Computed values

Compound, Space group, Case, Functional, Remark, Result
ZrSi₅N₈, R3̄m, -, WC, -, computed bandgap energy 1.52 eV
PbCdZnO₃, P4mm, 1.5 GPa, r²SCAN+rVV10, -, relative volume variation -3.928 %
AlGaO₃, R3̄, -, SevenNet-l3i5 (machine-learned potential), -, ΔH_f -2.41 eV per atom
CdGaInO₄, R3m, -, LDA, -, computed smallest valence-to-conduction band gap at the same k-point 0.639 eV
SnHgS₂, R3m, -, r²SCAN, doubtful, hole conductivity effective mass (directional harmonic mean) 0.718 m₀
NbZr₆N₇, R3̄m, -, GGA-PBE, -, computed bandgap energy 0.00 eV
ScBiAl2O6, R3, on the lattice of ScInAl2O6, mBJ, -, computed bandgap energy 3.89 eV
NbWCaKO₆, F4̄3m, -, RPBE, -, density of states within about 0.2 eV of the Fermi energy 0.237 states/eV per atom
AlGa₂PAs₂, P3m1, (112̄0) plane strained biaxially by -1.5%, r²SCAN, -, out-of-plane strain ε_⊥ for the (112̄0) orientation 0.866 %
Hf₃N₂O₃, Cmcm, +2.25% axial strain along [001] at fixed cross-section, r²SCAN, -, hole conductivity effective mass (directional harmonic mean) 0.975 m₀; energy difference ΔE with respect to the unstrained lattice 6.821 meV/atom; uniaxial stress σ (positive in tension) 7.187 GPa
SnAgNa₂, P6₃/mmc, +1.5% [0001] uniaxial strain, PBE+D3(BJ), doubtful: the cell isn't fully relaxed, density of states within about 0.2 eV of the Fermi energy 0.535 states/eV per atom; energy difference ΔE with respect to the unstrained lattice 1.028 meV/atom; uniaxial stress σ (positive in tension) 0.456 GPa
Cd4PTe2Br, Pmm2, -, PET-OMat-S+D3(BJ) (machine-learned potential), -, isotropic shear modulus μ (Hill approximation) 10.12 GPa; E_VRH 27.48 GPa